LAK on r2SCAN geometries predicts that an O atom (neighbours Ga at 1.81 Å (which has 3 O), Zn at 1.94 Å (4 O), Zn at 1.95 Å (4 O); 2.88 Å from the defect) at an O vacancy (charge +1; the missing O was bonded to 2 Ga and 1 Zn; nearest metals Ga at 1.7 Å, Ga at 1.8 Å, Zn at 3.3 Å, Ga at 3.9 Å and In at 3.9 Å) in low-density a-InGaZnO4 (ρ = 5.24 g/cm³) (remark: not checked against measurements; a learned potential made the glass; this form is never the stable one in HSE06) has an isotropic component of the ¹⁷O hyperfine tensor of -44.0 MHz, a smallest-magnitude principal value of the ¹⁷O hyperfine tensor of -33.1 MHz, a ¹⁷O hyperfine principal value (intermediate in magnitude) of -33.7 MHz and a ¹⁷O hyperfine coupling A_zz (largest-magnitude principal value) of -65.3 MHz.